First-principles data

Within r2SCAN, Ga<sub>5</sub>CuHf<sub>2</sub> (space group P4/mmm) is found to have a phonon-limited resistivity at 300 K of 11 μΩ cm.
Within r2SCAN, BiY<sub>4</sub>NaTe<sub>4</sub> (space group R-3m) is found to have a phonon-limited resistivity at 300 K of 60 μΩ cm.
Within r2SCAN, Ag<sub>5</sub>Ca (space group F-43m) is found to have a phonon-limited resistivity at 300 K of 12 μΩ cm.
Pt<sub>3</sub>SrSi (space group P4mm) was studied in r2SCAN, where its phonon-limited resistivity at 300 K equals 10 μΩ cm.
Within r2SCAN, Ir<sub>2</sub>ScLu (space group Fm-3m) is found to have a phonon-limited resistivity at 300 K of 4 μΩ cm.
Os<sub>2</sub>HfSc (space group Fm-3m) was studied in r2SCAN, where its phonon-limited resistivity at 300 K equals 6 μΩ cm.
Within r2SCAN, HgEr (space group Pm-3m) is found to have a phonon-limited resistivity at 300 K of 29 μΩ cm.
Within r2SCAN, NiHf<sub>3</sub>Ge<sub>3</sub> (space group C2/m) is found to have a phonon-limited resistivity at 300 K of 76 μΩ cm.
Within r2SCAN, Au<sub>2</sub>NaK<sub>2</sub> (space group P4<sub>2</sub>/mnm) is found to have a phonon-limited resistivity at 300 K of 47 μΩ cm.
Within r2SCAN, fluorite-type Sn<sub>2</sub>Pt is found to have a phonon-limited resistivity at 300 K of 12 μΩ cm.
Au<sub>2</sub>CaSi<sub>2</sub> (space group I4/mmm) was studied in r2SCAN, where its phonon-limited resistivity at 300 K equals 13 μΩ cm.
Ti<sub>5</sub>ZrC<sub>3</sub> (space group C2/m) was studied in r2SCAN, where its phonon-limited resistivity at 300 K equals 42 μΩ cm.
LiK<sub>8</sub>Te (space group P3m1) was studied in r2SCAN, where its phonon-limited resistivity at 300 K equals 7 μΩ cm.
Within PBEsol, In<sub>3</sub>GeO<sub>6</sub> (space group Cmc2<sub>1</sub>) is found to have a phonon-limited resistivity at 300 K of 25 μΩ cm.
Within r2SCAN, Pt<sub>2</sub>Li<sub>2</sub>As (space group C2/c) is found to have a phonon-limited resistivity at 300 K of 27 μΩ cm.
Al<sub>4</sub>CuLi (space group I4/mmm) was studied in r2SCAN, where its phonon-limited resistivity at 300 K equals 8 μΩ cm.